First-principles data

According to AM05+SOC, Sn3Th (Pm-3m, no. 221) (on the lattice of ThRh3) (remark: doubtful) has a N(E) within ~0.2 eV of E_F of 0.638 states/eV per atom and a mean Fermi speed of 5.775 10⁵ m/s. At the DFT-LDA level, Mn3NRh (Pm-3m, no. 221) (at 3 GPa) shows a N(E) within ~0.2 eV of E_F of 1.213 states/eV per atom. At the GGA-PBE level, Ge2ScTaTe2 (P4mm, no. 99) shows a N(E) within ~0.2 eV of E_F of 0.254 states/eV per atom. At the LAK level, AuBiH4 (Cmmm, no. 65) (at 2 GPa) shows a N(E) within ~0.2 eV of E_F of 0.196 states/eV per atom. According to DFT-LDA, HfSe4Sn (P2/m, no. 10) (at 4 GPa) has a N(E) within ~0.2 eV of E_F of 0.224 states/eV per atom. According to GGA-PBE, HfPdSiW (Pmmm, no. 47) has a N(E) within ~0.2 eV of E_F of 0.553 states/eV per atom, a mean Fermi speed of 3.319 10⁵ m/s, a Voigt–Reuss–Hill shear modulus of 70.92 GPa, an E_VRH of 188.7 GPa, a Hill-averaged Poisson ratio of 0.330 and an aggregate compressional wave velocity V_P of 4.677 km/s. According to r2SCAN+rVV10, MoS3SeTa (P3m1, no. 156) has a N(E) within ~0.2 eV of E_F of 0.403 states/eV per atom. According to GGA-PBEsol, a nanosheet of CoFeTe2 (+2.25% biaxial strain in its plane) (remark: doubtful) has a N(E) within ~0.2 eV of E_F of 0.574 states/eV per atom, an E_strained − E_unstrained of 6.937 meV per atom and a mean normal membrane stress (tension positive) of 1.312 N/m. According to GGA-PBEsol, FeNNi (P4/mmm, no. 123) (+1% biaxial strain in the (001) plane) has a N(E) within ~0.2 eV of E_F of 0.734 states/eV per atom, a mean Fermi speed of 2.718 10⁵ m/s, a near-E_F spin polarization of -10.69 %, a largest atomic spin magnetic moment of 2.154 μ_B, an E_strained − E_unstrained of 2.832 meV per atom and an average of the two in-plane principal stresses (tension taken as positive) of 4.768 GPa. According to r²SCAN, N2TaW (P3m1, no. 156) has a N(E) within ~0.2 eV of E_F of 0.733 states/eV per atom and a mean Fermi speed of 2.767 10⁵ m/s. At the SCAN level, Ge3Ni3PtSi (Pm, no. 6) (-3% biaxial strain in the (001) plane, other dimensions held) shows a N(E) within ~0.2 eV of E_F of 0.284 states/eV per atom. At the r2SCAN+rVV10 level, HfSi4Ta2Ti (Pmm2, no. 25) shows a N(E) within ~0.2 eV of E_F of 0.440 states/eV per atom.